DFT results

formula	space group	system	functional	remark	result
Mo-Ir compound MoIr9	P-6m2, no. 187	-	PBE	-	density of states within about 0.2 eV of the Fermi level 1.049 states/eV per atom
tin antimonide (SnSb)	Pmna, no. 53	-2% (001) biaxial strain	PBE	doubtful: the k-mesh, or the interpolation on it, may be too coarse	density of states within about 0.2 eV of the Fermi level 0.557 states/eV per atom
gold indium oxide (AuInO2)	P63/mmc, no. 194	-	PBEsol	doubtful	density of states within about 0.2 eV of the Fermi level 0.065 states/eV per atom
Na2S	P63/mmc	-	PBE0	-	computed smallest direct gap 3.363 eV